Simulation summary

orthorhombic TiMoSi(001) slab in Pnma, 12.0-Å-thick slab by r²SCAN => surface energy 2.55 J/m²
tetragonal MgIr2O6(001) slab in P42/mnm, 18.5-Å-thick slab by r²SCAN => surface energy 2.41 J/m²
monoclinic Cd5STeSe3 in Cm by r²SCAN => ρ_calc 6.755 g/cc, avg. NN distance rNN 2.753 Å, lattice parameter along the a axis 12.79 Å, unit-cell edge length b 5.746 Å, lattice constant c 9.056 Å, lattice angle β of the conventional cell 134.9 deg
PtPd5 in P-6m2 by r2SCAN+SOC => D(E) averaged from about 0.2 eV below to about 0.2 eV above EF 2.000 states/eV per atom
V6WGe in Pm-3, Zr substituting for W, 1 in 4 by HISS => D(E) averaged from about 0.4 eV below to about 0.4 eV above EF 0.489 states/eV per atom
tetragonal La3In4Ge in I4/mcm, point defect In_{La}^{0} (10-fold site), supercell size: 32 atoms by HSE => D(E) averaged from about 0.4 eV below to about 0.4 eV above EF 0.489 states/eV per atom
monoclinic Hf3ZrN2 in C2/m, point defect F_{N} (next to 4 Hf and 2 Zr), substitution level 1/12 by r2SCAN+rVV10 => energy of substitution 0.26 eV
tetragonal SrNiGa3 in I4mm by r²SCAN => ΔEf -0.46 eV atom⁻¹
monoclinic Ta2Mn7FeCd2 in Pm by GGA-PBEsol => mean atomic volume 12.8 Å³/atom
cubic HfZrMoZn(110) slab in F-43m, 9.3-Å-thick slab by HSEsol+SOC => work function Φ 4.25 eV
rhombohedral Ti6Ni7 in R-3m by r²SCAN => D(E) averaged from about 0.4 eV below to about 0.4 eV above EF 1.022 states/eV per atom
trigonal NdAlSi2 in P-3m1 by HSE => net magnetic moment μ 0.78 μB per atom